Calculated properties

r²SCAN predicts that trigonal CdAgNaS2 (P3m1) has a theoretical Eg (direct) of 0.35 eV. HSE predicts that orthorhombic Pb2Cu3O14N2Se2 (Cmc2_1) has a theoretical Eg (direct) of 3.59 eV and a theoretical band gap including spin-orbit coupling of 3.39 eV. HSE predicts that RbLaCu2F8 (I422) has a theoretical Eg (direct) of 5.55 eV. HSE gives Bi2NiO6 (Pnnm) a theoretical Eg (direct) of 0.70 eV. r²SCAN predicts that monoclinic CaSrTl2F6 (P2_1/c) has a theoretical Eg (direct) of 4.41 eV and a theoretical band gap including spin-orbit coupling of 4.20 eV. HSE predicts that tetragonal ZnLiFrSe2 (I-4m2) has a theoretical Eg (direct) of 2.79 eV, a theoretical band gap including spin-orbit coupling of 2.61 eV and a theoretical direct gap Eg,dir with spin-orbit coupling included of 2.61 eV. HSE predicts that monoclinic CeNa2S3 (C2/m) has a theoretical Eg (direct) of 2.52 eV and a theoretical band gap including spin-orbit coupling of 2.38 eV. HSE predicts that alpha-KHF2 (I4/mcm) has a theoretical Eg (direct) of 9.40 eV and a theoretical band gap including spin-orbit coupling of 9.40 eV.